Computed values

Formula & Symmetry & Method & V/N [Å³ per atom] \\
\hline
orthorhombic Ir2 Nb1 O8 V1 & Immm & r2SCAN & 10.8 \\
CaZrSiGeO7 & P1 & rigid-ion Morse (force field) & 13.1 \\
orthorhombic S1 Se1 Te2 Zn4 & Amm2 & LDA & 23.5 \\
rhombohedral H1 I1 Lu1 & R-3m & rVV10 & 22.1 \\
tetragonal Al2 La1 Pd5 & I4/mmm & HSE06 & 16.5 \\
hexagonal C1 Sb1 Sc2 & P63/mmc & PBEsol & 17.5 \\
Mg6Zr2NbPb3 & C2/m & HSE06 & 21.3 \\
tetragonal Mg4 S1 Se3 & I-42m & PBEsol & 25.2 \\